| formula | system | theory | remark | result |
|---|---|---|---|---|
| amorphous oxide with a metal composition of In:Ga:Zn = 3:1:1 | O atom (bonded to 4 In; 3.92 Å from the defect) at an O vacancy holding two H (charge +2; as one H on metal and a hydroxyl; the missing O was bonded to 2 In and 1 Ga; nearest metals Ga at 1.7 Å, In at 2.3 Å, In at 2.9 Å, In at 3.3 Å and Zn at 3.4 Å) | LAK on r²SCAN geometries | such values missed their lab check; a learned potential made the glass; includes a lasting rearrangement of the glass | oxygen-17 quadrupolar coupling C_Q -1.65 MHz |
| amorphous In-Zn oxide (In:Zn = 1:5) | O atom (of a hydroxyl; neighbours Zn at 1.99 Å (which has 5 O), Zn at 2.03 Å (4 O), In at 2.57 Å (4 O); H at 0.994 Å; 0.99 Å from the defect) at interstitial H (charge -1; as a hydroxyl; nearest metals Zn at 2.4 Å, Zn at 2.4 Å, Zn at 2.7 Å, Zn at 2.7 Å and Zn at 3.0 Å) | HSE06 on r²SCAN geometries | such values missed their lab check; a learned potential made the glass; it may ionize in a larger cell; metals trap two of the electrons, and in HSE06 such forms are almost never as stable as charge +1; includes a lasting rearrangement of the glass; the sign means little, as η is near 1 | oxygen-17 quadrupolar coupling C_Q 4.03 MHz; EFG tensor asymmetry 0.98 |
| amorphous oxide of In and Zn in the atomic ratio 1:3 | O atom (of a hydroxyl; neighbours Zn at 2.06 Å (which has 4 O), Zn at 2.07 Å (4 O), In at 2.18 Å (6 O); H at 0.979 Å; 0.98 Å from the defect) at interstitial H (charge +1; as a hydroxyl; nearest metals Zn at 2.3 Å, Zn at 2.5 Å, Zn at 2.5 Å, Zn at 2.5 Å and In at 2.6 Å) | r²SCAN | such values missed their lab check; a learned potential made the glass | oxygen-17 quadrupolar coupling C_Q -5.66 MHz; EFG tensor asymmetry 0.53 |
| amorphous oxide with a metal composition of In:Ga:Zn = 10:1:1 | O atom (bonded to 4 In; 2.82 Å from the defect) at an O vacancy holding one H (charge -1; as H on metal; the missing O was bonded to 4 In; nearest metals In at 2.0 Å, In at 2.5 Å, In at 2.5 Å, Ga at 2.7 Å and In at 3.2 Å) | HSE06 on r²SCAN geometries | such values missed their lab check; a learned potential made the glass; it may ionize in a larger cell; metals trap two of the electrons, and in HSE06 such forms are almost never as stable as charge +1; includes a lasting rearrangement of the glass; the sign means little, as η is near 1 | oxygen-17 quadrupolar coupling C_Q 2.86 MHz |
| amorphous In-Zn oxide (In:Zn = 2:1) | O atom (bonded to 4 In at 2.15 to 2.28 Å), defect-free, quenched sample 4 | HSE06 on r²SCAN geometries | such values missed their lab check; a learned potential made the glass | oxygen-17 quadrupolar coupling C_Q 1.75 MHz |
| amorphous In-Ga-Zn oxide (In:Ga:Zn = 3:2:1) | O atom (bonded to 2 In and 2 Ga; 3.39 Å from the defect) at interstitial H (charge -1; as a hydroxyl; nearest metals Zn at 2.4 Å, Ga at 2.4 Å, Ga at 2.5 Å, Ga at 2.7 Å and In at 2.9 Å) | r²SCAN | such values missed their lab check; a learned potential made the glass; metals trap two of the electrons, and in HSE06 such forms are almost never as stable as charge +1; includes a lasting rearrangement of the glass | oxygen-17 quadrupolar coupling C_Q -3.01 MHz; EFG tensor asymmetry 0.25 |
| amorphous oxide of Ga and Zn in the atomic ratio 2:1 | O atom (bonded to 2 Ga and 1 Zn; 2.90 Å from the defect) at an O vacancy holding two H (charge +2; as one H on metal and a hydroxyl; the missing O was bonded to 2 Ga and 1 Zn; nearest metals Ga at 1.7 Å, Zn at 2.0 Å, Ga at 2.5 Å, Zn at 2.9 Å and Ga at 3.1 Å) | r²SCAN | such values missed their lab check; a learned potential made the glass; includes a lasting rearrangement of the glass | oxygen-17 quadrupolar coupling C_Q 5.91 MHz; EFG tensor asymmetry 0.10 |
| amorphous oxide of In and Zn in the atomic ratio 1:2 | O atom (bonded to 2 In and 2 Zn at 1.90 to 2.18 Å), pristine, quenched model 7 | r²SCAN | such values missed their lab check; a learned potential made the glass | oxygen-17 quadrupolar coupling C_Q 1.53 MHz; EFG tensor asymmetry 0.70 |